DFT results

trivalent carbon defect bonded to three silicon atoms near the interface of SiO₂ on the polar faces of 4H-SiC, 0.8 Å into the 4H-SiC from interface 2, the C face, (000-1), of 4H-SiC against SiO2, total charge 0, reaction: C-H + HCl → C-Cl + H2 by HSE06 + transition-state theory with a kT/h prefactor (remark: one path at one site in one model; not checked against measurements) => log10 of the zero-point-corrected forward rate per second (at 125 °C) -67.7, log10 of the zero-point-corrected forward rate per second (at 400 °C) -34.5, log10 of the zero-point-corrected reverse rate per second (at 125 °C) -38.0, log10 of the zero-point-corrected reverse rate per second (at 400 °C) -17.0
O vacancy in the interface region of SiO₂ on Si(001), model 2, 1.4 Å into the Si from interface 1, total charge 0, reaction: Si-Si + H2O → Si-OH + H-Si by HISS + transition-state theory with a kT/h prefactor (remark: one path at one site in one model; may include a change elsewhere in the stack; not checked against measurements) => log10 of the zero-point-corrected forward rate per second (at 125 °C) -4.7, log10 of the zero-point-corrected forward rate per second (at 400 °C) 2.7, log10 of the zero-point-corrected reverse rate per second (at 125 °C) -6.6, log10 of the zero-point-corrected reverse rate per second (at 400 °C) 1.6